hybrid DFT (HSE06) run on Ti3Sn (Pm-3n, no. 223) finished: heat of formation = -0.28 eV atom⁻¹
vdW-DF3-opt1 run on PtSeTe (C2/m, no. 12), +1.5% [010]/[001] shear strain finished: calculated electronic band gap = 0.00 eV
EV93 run on silicon dioxide (C2, no. 5), +1.5% uniaxial deformation along [100] finished: relative permittivity εr (electronic contribution, averaged over directions) = 2.009, static refractive index n(0) averaged over directions = 1.417 [lab value: unstrained SiO2 (amorphous): electronic permittivity = 2.1; unstrained SiO2 (quartz, P3121): refractive index = 1.553 (at 589.3 nm, 293 K)]
DFT (r2SCAN) run on ordered Ge0.25Si0.75 (P-4m2, no. 115), -0.75% biaxial strain parallel to (001) finished: strain-induced change in total energy = 1.326 meV per atom, mean in-plane normal stress in the tension-positive convention = -1.328 GPa
hybrid DFT (HSE06) run on Sc2HfO2 (Immm, no. 71) finished: heat of formation = -2.19 eV atom⁻¹
DFT (r2SCAN) run on La3Bi6SbAs2 (C2/m, no. 12), +1% biaxial strain parallel to (010) finished: lattice parameter a = 12.71 Å, b = 6.581 Å, c = 8.577 Å, mass per unit volume = 9.071 g/cm3, mean distance to the closest neighbouring atom = 3.252 Å, distance from arsenic to the closest atom in its first coordination shell = 3.193 Å
rVV10 run on MgTi5 (P-6m2) finished: mean density of states in a window of roughly ±0.2 eV centred on EF = 1.047 states/eV per atom
DFT-LDA run on Ba2TiMnSe6 (P-3m1) (remark: not the ground state) finished: mean density of states in a window of roughly ±0.2 eV centred on EF = 0.343 states/eV per atom, spin polarization near EF = -4.25 %, largest local spin magnetic moment μ_spin = 2.675 μ_B